Task: estimate the rev-vdW-DF2 result for CH3C(CH)OH adsorbed on Ir(111) (remark: some starts fell apart, so it may be short-lived).
Answer: minimum adsorbate–surface C–Ir distance 2.02 Å, minimum adsorbate–surface O–Ir distance 2.25 Å, d_max(C-H) within the adsorbate 1.11 Å, longest C-C bond length in the adsorbate 1.50 Å, d_C–O of the adsorbed species 1.45 Å and d_O–H of the adsorbed species 0.98 Å